Calculated properties

S substituting for Cu at the metastable form of the coincidence interface of Al-terminated θ-CuAl2(001) with Ta-terminated WC-type TaN(0001), substituting for Cu 2.2 Å from the interface plane, one solute atom per 1.08 nm², matched at 3:15 surface cells, rotated by 15°, TaN strained by 0.1% and -3.7%; r2SCAN (remark: not checked against measurements; an idealized interface, with no sites tried inside the TaN; the clean interface may be only metastable; the solute relaxes over 1 Å off that site); segregation energy from its most stable form, off the lattice sites beside an empty Cu site, in bulk CuAl2 (negative if bound) -1.26 eV